DFT results

We ran r²SCAN on Zr5Ga3 (P63/mcm) and found that its Curie temperature is 50 K, its mean field temperature is 123 K and its Curie Weiss temperature is 123 K. We ran r²SCAN on Sr2ZrIrO6 (Fm-3m) and found that its Curie temperature is 215 K, its mean field temperature is 320 K, its Curie Weiss temperature is 320 K and its magnon bandwidth is 240 meV. When trirutile LiV2F6 is calculated with r²SCAN, the Curie temperature is 140 K, the mean field temperature is 206 K, the Curie Weiss temperature is 206 K, the magnon bandwidth is 87 meV, the spin wave stiffness is 84 meV Å² and the exchange stiffness is 1.7 pJ/m. We ran r²SCAN on ScZr2Ga2 (P4/mbm) and found that its Curie temperature is 72 K, its spin wave stiffness is 295 meV Å² and its exchange stiffness is 1.2 pJ/m. We ran r²SCAN on V2FeRh (P4/mmm) and found that its Curie temperature is 723 K, its Curie Weiss temperature is -687 K, its spin wave stiffness is 2020 meV Å² and its exchange stiffness is 13 pJ/m. When La5AuGe2 (I4/mcm) is calculated with r²SCAN, the Curie temperature is 23 K and the magnon bandwidth is 324 meV. When Ti2MnSi2 (P4/mbm) is calculated with r²SCAN, the Curie temperature is 548 K, the mean field temperature is 642 K, the Curie Weiss temperature is 642 K, the magnon bandwidth is 245 meV, the spin wave stiffness is 909 meV Å² and the exchange stiffness is 11 pJ/m.